Calculated properties

a single Mg adatom on monolayer 1T-SnS2 by r2SCAN+rVV10 (remark: this method missed its lab check on barriers) -> hopping diffusion barrier E_hop along the lowest-barrier direction 0.797 eV
H-terminated Ge(100)-(2×1) (one H per dimer atom), etch step (*Ge)GeF3 → *GeF + GeF2(g) (GeF2 leaving; once the site has reacted with 2 HF), simulation cell of 1.28 nm² by HSE06-D3(BJ)//r2SCAN+rVV10 (remark: r2SCAN+rVV10 missed its lab check on desorption; may include the relief of strain in an etched pit) -> reaction energy ΔE with the products at infinite separation 1.23 eV
MoOCl3 + SiH2Cl2 → MoO(SiHCl2)Cl2 + HCl (silylation, gas phase) by ωB97X-D3(BJ) -> change in entropy from reactants to products at 298 K and 1 bar -22.1 J/(mol K), ZPE contribution to the enthalpy of reaction -5.0 kJ mol⁻¹
SiI2(ads) on Mo3Si(110) with Si termination and a precoverage of 11.8 Si/nm², in-plane cell area 1.35 nm² by rev-vdW-DF2 (remark: this method missed its lab check on clean surfaces; the surface itself rearranges; an adsorbed state may be short-lived) -> binding energy to the surface (negative if bound) -2.32 eV, ΔE_ads relative to the clean surface (positive = weaker adsorption) 0.64 eV
Pmc21 MgZnO2 doped with 2.6×10^21 cm^-3 Hf on Zn sites (12.5% substitution), ordered alloy supercell, periodic charge-neutral doping, pristine r2SCAN lattice constants, SOC not included by LAK on r2SCAN geometries (remark: not checked against measurements; the host is distorted throughout the cell; one dopant per cell can't show mixed charge states) -> ratio of free-carrier concentration in the host bands to dopant concentration 0.00
hydrolytic cleavage of the silicon–oxygen bond of the SiO2 model compound Si(OH)2F-OSiH3 by H2O in an aqueous medium, 6 additional explicit water molecules, pure water, associative mechanism by PBE0-D3(BJ)/SMD//B3LYP-D4 (remark: this method missed its lab check) -> Gibbs free energy of the reactant complex relative to the separated reactants at 25 °C 2.8 kJ mol⁻¹, ΔG_TS1 relative to the sum of the isolated reactants (Si–O bond making, T = 25 °C) 39.3 kJ mol⁻¹, ΔG of the first intermediate (adduct) vs. separated reactants at 25 °C 30.7 kJ mol⁻¹, ΔG(IM2) relative to isolated reactants (adduct, T = 25 °C) 42.3 kJ mol⁻¹, relative Gibbs energy of intermediate 3 (adduct, 25 °C, separated reactants = 0) 46.1 kJ mol⁻¹, relative Gibbs energy of the post-reaction complex (25 °C, separated reactants as zero) 13.5 kJ mol⁻¹
aluminum nitride, V(N)–B(Al) pair, charge +2, Cs symmetry, local vibrational mode: the highest of 2 by r2SCAN -> KE(defect B)/KE(mode) 0.58, fraction of the mode's kinetic energy on an N atom 1.53 Å from the defect's B (largest fraction among 3 such atoms) 0.13, proportion of the vibrational mode's kinetic energy carried by an N neighbour 1.53 Å away from the B of the defect (2nd greatest share of 3 such neighbours) 0.09, kinetic energy distribution (KED) fraction for the 3rd most contributing of 3 N atoms located 1.53 Å from the defect B 0.03, polar angle θ of the displacement relative to c (defect B) 81 °
Th diffusion in bulk fcc Ir by RPBE (remark: the same calculation in r2SCAN missed its lab check) -> vacancy-mediated migration barrier of substitutional Th on Ir sites, as an Th–vacancy pair 2.35 eV
HfO2/SiO2 on Si(001), O atom (bonded to 1 P at 1.63 Å and 1 Si at 1.65 Å with an angle of 153°; bonded to the added P; at the Si/SiO2 interface at the channel's lower face) at a Si dangling bond (backed by two Si and one O) with P in place of the Si (charge 0; 0.4 Å into the Si from the Si/SiO2 interface at the channel's lower face) in a stack by HSE06 ΔSCF (remark: atoms' shifts narrowly missed their lab check; one small model of the interface) -> O 1s core-level shift relative to the same atom in the defect-free structure 0.17 eV
glassy In2O3, O atom (neighbours In at 2.06 Å (which has 5 O), In at 2.17 Å (6 O), In at 2.20 Å (4 O); 2.69 Å from the defect) at an O vacancy with one H 2.8 Å away (charge -1; as H on metal; the missing O was bonded to 4 In; the metals nearest to the vacant site are In at 1.8 Å, In at 2.1 Å, In at 2.1 Å, In at 2.6 Å and In at 3.7 Å) by HSE06 ΔSCF on r2SCAN geometries (remark: not checked against measurements; a learned potential made the glass; it may ionize in a larger cell; metals trap two of the electrons, and in HSE06 such forms are almost never as stable as charge +1; without the cell's charged background, about 0.2 eV higher per unit of positive charge) -> O 1s XPS binding energy shift vs. the mean over O atoms in the defect-free film -0.54 eV
ferroelectric orthorhombic hafnium oxide, point defect Y(Hf), charge +1, spin 1, about C1 symmetry, nucleus: O with 3 Hf at 2.06 to 2.30 Å and 1 O at 2.32 Å, 2.81 Å from the atom with the most spin by HSE06 (remark: a lower, rearranged state exists; the defect's images may have set the spin's place; the electron may be partly the host's own) -> ¹⁷O A-tensor eigenvalue of smallest magnitude 5.83 MHz, principal component of A(¹⁷O) with the second-largest magnitude 6.78 MHz, largest-magnitude principal value of the ¹⁷O hyperfine tensor -81.1 MHz, A_iso^core(¹⁷O) 25.1 MHz
SiHI3(ads) → SiHI2(ads) + I(ads) on CoSi2(110) with mixed Co/Si termination by harmonic transition-state theory on RPBE//rev-vdW-DF2 (remark: an earlier saddle may be higher; it probably has a faster way to split; no saddle, and the path may rise further; the reactant is unbound in this method, so this means little) -> log10(k_f/s⁻¹) at 200 °C 9.7, log10(k_f/s⁻¹) at 300 °C 10.3, log10(k_f/s⁻¹) at 400 °C 10.6
amorphous In-Zn-O with In:Zn = 1:3, O atom (bonded to 4 Zn; 2.91 Å from the defect) at interstitial H (charge -1; as a hydroxyl; nearest metals Zn at 2.5 Å, In at 2.5 Å, Zn at 2.6 Å, In at 2.7 Å and Zn at 2.7 Å) by LAK on r2SCAN geometries (remark: such values missed their lab check; a learned potential made the glass; it may ionize in a larger cell; metals trap two of the electrons, and in HSE06 such forms are almost never as stable as charge +1) -> electric quadrupole coupling constant C_Q of the O-17 nucleus 2.60 MHz
3C-SiC (F-43m), B on C's site next to B on Si's site, 3C polytype, charge -1, spin 1/2, about C3v symmetry, nucleus: Si with 4 C at 1.89 to 1.90 Å, 4.66 Å from the atom with the most spin, mean of 3 alike by PBEsol on HSE06 geometries -> spin density integrated over the atom's Voronoi cell 0.020 electrons
atomically adsorbed tantalum on Cl-covered TaSi2(10-12) (Si-terminated, initial Cl coverage 5.2 per nm²), in-plane cell area 1.53 nm² by optB88-vdW//rev-vdW-DF2 (remark: the same calculation in rev-vdW-DF2 missed its lab check on clean surfaces; the surface itself rearranges) -> E_form relative to bulk Ta 1.38 eV, ΔE_ads relative to the clean surface (positive = weaker adsorption) 0.43 eV
wurtzite Al0.67Sc0.33N(0001) film sandwiched between two Mo(110) electrodes under short-circuit boundary conditions, 8 cation planes thick, ordered alloy with zigzag chains of the rarer cation, bcc Mo strained to fit the film, abrupt single-domain model, with 1/3 N added for each outermost cation at its top interface, at the top electrode by RPBE on r2SCAN+rVV10 geometries (remark: the same calculation in r2SCAN+rVV10 missed its lab check; an electrode reconstructed; includes any change in the interface's bonding) -> Φ_n(P away from electrode) − Φ_n(P toward electrode) -0.38 eV
monoclinic zirconia, Ti(Zr)–Ga(Zr) pair, charge 0, spin 1/2, about C1 symmetry, nucleus: Zr with 7 O at 2.05 to 2.23 Å, 2.15 Å from the atom with the most spin by HSE06 (remark: hardly checked against measurements for such a metal; a lower, rearranged state exists; the isotropic part is numerically unsure by about 3 MHz; the isotropic part lacks core polarization) -> ⁹¹Zr isotropic hyperfine coupling constant 11.8 MHz
(101) surface of α-cristobalite SiO2 with 4.9 Q³ silanols per nm², reaction Y-O-H* + Sn(NMe2)4 → Y-O-Sn(NMe2)3* + HNMe2 (next cycle's ligand exchange; following O-H* + YCp3 → O-Y(C5H5)2* + CpH and then O-Y(C5H5)2* + H2O → O-Y(C5H5)(OH)* + CpH and then O-Y(C5H5)(OH)* + H2O → O-Y(OH)2* + CpH; the grafted Y is bonded to three O and one OH of the surface), in-plane supercell area of 1.63 nm² by RPBE//r2SCAN+rVV10 (remark: r2SCAN+rVV10 missed its lab check on barriers; a barrierless path may exist; a surface group had already gained or lost an atom, unlike in the equation; the starting fragment isn't quite the equation's) -> barrier height ΔE‡ referenced to the adsorbed reactant state 0.36 eV, ΔE_TS (vs. separated reactants) 0.31 eV, ΔE‡_rev (adsorbed products → TS) 0.25 eV, overall barrier E_b (biggest climb from any state to a downstream state, up to and including desorption) 0.36 eV
gaseous Mo(CO)5(thf), name: pentacarbonyl(tetrahydrofuran)molybdenum by B2GP-PLYP-D3(BJ)//ωB97X-D3(BJ) (remark: not checked against measurements) -> ionisation energy (vertical) 7.66 eV, IE_ad 7.39 eV, electron affinity at the fixed neutral geometry 0.28 eV, adiabatic EA (anion relaxes to weakly associated fragments) 0.98 eV, vertical detachment energy (VDE) of the anion as a loosely bound fragment complex 2.24 eV
hydroxylated α-Al2O3(0001) with a bridging OH density of 15.3 nm⁻², loss peak (mostly the O-H stretch of OH bonded to two Al; the lower in wavenumber of 2 such) in the infrared difference spectrum (after less before, reacting groups only, field normal to the surface, 20 cm-1 line width) of the step O-H* + RuCp2 → O-Ru(C5H5)* + CpH, in-plane cell area of 1.4 nm² by r2SCAN+rVV10 (remark: such values missed their lab check in r2SCAN+rVV10; the product may have lower forms) -> band position (harmonic approximation) 3800 cm^-1
m-Hf0.5Zr0.5O2 (001) slab in vacuum (P21/c, 6 cation layers), Hf and Zr in alternate planes, 2×1 cell, bare, doped with 1 La for Hf and 1 interstitial H per 53 Å² cell, dopants in the second cation layer at the face with the lower vacuum level before doping by r2SCAN+rVV10 (remark: this method missed its lab check; includes a move of the H to the surface) -> segregation energy E_seg relative to the centre of the film (negative if favourable) -0.158 eV per La
the reaction (CH3)3CNH2* → (CH3)3CNH* + H* on Mo(110) precovered with 10.7 F per nm², 1.12 nm² cell by harmonic transition-state theory on rev-vdW-DF2 (remark: this method missed its lab check on clean surfaces' barriers; the layer has a lower arrangement that the search missed; the layer rearranges into a higher form than its reference, and a lower one may exist; any barrier to entering the layer is left out; may be too fast, as any rise to the separated fragments isn't counted) -> log10(reaction probability per collision from the gas) at 300 °C, site blocking by the layer ignored -0.3
amorphous Ga-Zn-O with Ga:Zn = 1:1, mean spectrum of 8 random O atoms, defect-free, melt-quenched sample 8, broadened by 1 eV, energy scale aligned to the experimental peak of ZnO by r2SCAN with a full core hole (remark: not checked against measurements; a learned potential made the glass) -> absorption cross-section at the only O K-edge peak 1.26 Mb
the reaction Ti(N(CH3)2)3(Cp)* → Ti(N(CH3)2)2(Cp)* + N(CH3)2* on Si-terminated C54-TiSi2(111) precovered with 2.8 (Cp) per nm², 1.82 nm² cell by harmonic transition-state theory on RPBE//rev-vdW-DF2 (remark: may be too fast, as any rise to the separated fragments isn't counted) -> log10(reaction probability per collision from the gas) at 300 °C, site blocking by the layer ignored -30.7
V_N near the Al0.5Ga0.5N/GaN(0001) interface, with the Al0.5Ga0.5N pseudomorphic, 6.1 Å into the GaN from interface 2 (N-face (000-1) GaN against Al0.5Ga0.5N), site bonded to 4 Ga by HSE06 (remark: one site in one model; this method missed its lab check) -> U_eff (q = +2) -0.10 eV, U_eff (q = +1) 2.68 eV, U_eff (q = 0) 0.06 eV
single Ir interstitial in amorphous SiO2 containing one OH group for every six Si atoms, defect charge 0, ensemble average over cells by r2SCAN+rVV10 on r2SCAN geometries (remark: not checked against measurements; the glass is a bond-switching model; a lower path may be missing) -> barrier to diffuse 10 Å from its lowest-energy site 2.63 eV
polar orthorhombic HfO2 with Ce substituting for 12.5% of the cations, (001) epitaxial film, biaxial strain of +2%, alloy modelled by one Hf28Ce4O64 SQS, spatially uniform switching where the spacer layers turn polar and the polar layers turn into spacers by r2SCAN+rVV10 -> mean anion displacement between the two polarization states, relative to the cations 0.499 Å, effective charge per anion over the polarisation reversal path -1.84 e
ruthenium (P6_3/mmc), cleavage along a (0001) plane doped with Cr at Ru sites, Cr areal density 3.95 nm⁻², i.e. 1 per 4 in-plane primitive cells, uncharged cell, interlayer spacing 2.13 Å at the cut by r2SCAN (remark: r2SCAN probably overstates the clean faces' magnetism) -> traction at a rigid opening displacement of 0.25 Å 30.4 GPa, traction at a rigid opening displacement of 0.45 Å 37.1 GPa, traction at a rigid opening displacement of 0.55 Å 37.7 GPa, traction at a rigid opening displacement of 0.65 Å 37.2 GPa, traction at a rigid opening displacement of 0.9 Å 33.2 GPa, traction at a rigid opening displacement of 1.4 Å 21.4 GPa
HI adsorbed on Rh(111) precovered with 1.9 (MeCp) per nm², 1.57 nm² cell by r2SCAN+rVV10//rev-vdW-DF2 (remark: the same calculation in rev-vdW-DF2 missed its lab check on clean surfaces; a bond is so stretched that an adsorbate may be little more than its pieces; includes a transfer of charge that depends on the cell, and is probably overstated; an adsorbed state may be short-lived; the slab's lower magnetic state isn't used; the clean surface's cell may differ in width) -> ΔE_ads relative to the clean surface (positive = weaker adsorption) 0.03 eV
amorphous In-Ga-Zn oxide (In:Ga:Zn = 2:1:2), O atom (of those within 4 Å) whose 1s level changes most at an O vacancy (charge +2) by LAK with a full core hole on r2SCAN geometries (remark: such values missed their lab check; a learned potential made the glass; some sites include a lasting rearrangement of the glass) -> onset energy E_onset of the O K absorption edge at 0.25 Mb (average of 31 site values, 1 eV broadening, calibrated against the measured ZnO peak) 531.60 eV, onset energy E_onset of the O K absorption edge at 0.25 Mb (smallest of 31 site values, 1 eV broadening, calibrated against the measured ZnO peak) 529.94 eV, onset energy E_onset of the O K absorption edge at 0.25 Mb (largest of 31 site values, 1 eV broadening, calibrated against the measured ZnO peak) 532.33 eV, standard deviation (1σ) of the O K-edge absorption onset over 31 sites 0.51 eV, onset energy of oxygen K-shell absorption (0.25 Mb crossing, 1 eV spectral broadening, calibrated with the measured ZnO peak, average of the 3 atoms with bonds to 2 In and 1 Ga) 531.38 eV, O K-edge XAS onset energy averaged over the 5 sites coordinated by 2 In, 1 Ga and 1 Zn (at a cross section of 0.25 Mb, broadened by 1 eV, aligned to the experimental ZnO peak) 531.89 eV
Mg-doped Si (Fd-3m, 7.7×10²⁰ cm⁻³, 1.56 at.% substitutional Mg), periodic charge-neutral doping, pristine r2SCAN lattice constants, SOC not included by LAK on r2SCAN geometries (remark: not checked against measurements; its carriers are neither clearly free nor bound; the valence band edge is ill-defined) -> minority-spin VB edge shift (doped − undoped), lowest split level -0.344 eV, spectral weight of the lowest sublevel of the split VB edge for minority spin 51 %, shift of the second-lowest minority-spin VBM-derived level upon doping 0.564 eV, 2nd-lowest E_v sublevel spectral weight (minority spin) 47 %
bare β-Ga2O3(010), C atom (in C2H5; bonded to 2 H and C, and to Ga of the surface) of reacted ZnEt2 (split into C2H5Zn (on Ga and O) and C2H5 (on Ga)), coverage 0.73 per nm² by PBEsol ΔSCF on r2SCAN+rVV10 geometries (remark: not checked against measurements; the surface is metastable, as it has a lower form; other products may be lower) -> core-level binding-energy shift of C 1s with respect to C bonded to 2 H, C and Zn in ZnEt2 vapor -0.05 eV